r2SCAN with hybrid band edges predicts that amorphous Sr0.9Mg0.1O on GaN (remark: a learned potential made the glass) has a valence-band offset ΔE_v (barrier for holes) of 0.228 eV.
DFT (r2SCAN) gives an a-SiO2/mostly crystalline HfO2 interface with a 75/25 Nb/Al mixed-oxide layer (remark: a learned potential made the glass) a ΔV_th of -0.023 V, an added stack thickness Δt of 3.060 angstrom and an energy per cation relative to the crystalline oxide of 0.061 eV.
r2SCAN+rVV10 gives Pnma YAlO3(001) on P42/mnm RuO2(100) (remark: this method missed its lab check) an out-of-plane electronic dielectric constant of the film of 3.94.
r2SCAN+rVV10 with HSE06 band edges gives CdAs2(100) (I4122)/GaN(110) (F-43m) a valence band discontinuity ΔE_v (positive if higher in the film) of 1.81 eV and a conduction band discontinuity ΔE_c (positive if higher in the film) of -0.28 eV.